Simulation summary

## SiGe [#216], struck Si lattice atom, bonded to 4 Ge, 144-atom cell at 0 K, kicked along [0.34 0.92 -1], 49° from pointing at a bonded neighbour, on a line that passes 1.0 Å from the Si atom 3.8 Å ahead, one trajectory after a recoil of 10.9 eV
r2SCAN molecular dynamics results
ΔE_pot at 37.45 fs (relative to the pristine crystal): 6.47 eV
ΔE_pot at 55.83 fs (relative to the pristine crystal): 8.39 eV
ΔE_pot at 82.5 fs (relative to the pristine crystal): 8.90 eV
ΔE_pot at 122.25 fs (relative to the pristine crystal): 9.31 eV
ΔE_pot at 186.83 fs (relative to the pristine crystal): 8.84 eV
ΔE_pot at 276.26 fs (relative to the pristine crystal): 8.29 eV

## SiC (silicon carbide) [#186], struck Si lattice atom, 4H polytype, on one of the polytype's inequivalent sites, bonded to 4 C, 192-atom cell at 0 K, kicked about 3° off the line of one of its bonds, away from that neighbour, 69° from pointing at a bonded neighbour, 69° from the c axis, on a line that passes 1.6 Å from the C atom 3.2 Å ahead, one trajectory after a recoil of 24.8 eV
r²SCAN results
remark: not checked against measurements
highest potential energy of any trajectory frame, referenced to the ideal crystal: 21.68 eV

## MgO (magnesium oxide) [#225], struck Mg lattice atom, bonded to 6 O, 184-atom cell at 0 K, kicked along [0.39 -0.47 -1], 32° from pointing at a bonded neighbour, on a line that passes 1.1 Å from the O atom 1.8 Å ahead, one trajectory after a recoil of 61.6 eV
RPBE on r2SCAN geometries results
remark: not checked against measurements
highest potential energy of any trajectory frame, referenced to the ideal crystal: 44.63 eV

## Si [Fd-3m], recoiling Si atom, bonded to 4 Si, 144-atom cell at 0 K, kicked along [1 0.31 -0.38], 56° from pointing at a bonded neighbour, on a line that passes 0.2 Å from the Si atom 4.5 Å ahead, one trajectory after a recoil of 17.2 eV
RPBE on r2SCAN geometries results
remark: not checked against measurements
highest potential energy of any trajectory frame, referenced to the ideal crystal: 13.76 eV

## Si3N4 (silicon nitride), struck Si lattice atom, β-Si3N4 structure, bonded to 4 N, 182-atom cell at 0 K, kicked about 3° off [11-20], 25° from pointing at a bonded neighbour, on a line that passes 0.7 Å from the N atom 1.6 Å ahead, one trajectory after a recoil of 39.1 eV
r2SCAN molecular dynamics results
ΔE_pot at 36.65 fs (relative to the pristine crystal): 28.54 eV
ΔE_pot at 56.15 fs (relative to the pristine crystal): 32.30 eV
ΔE_pot at 82.54 fs (relative to the pristine crystal): 26.57 eV
ΔE_pot at 123.12 fs (relative to the pristine crystal): 21.12 eV
ΔE_pot at 186 fs (relative to the pristine crystal): 19.67 eV
ΔE_pot at 276.76 fs (relative to the pristine crystal): 18.82 eV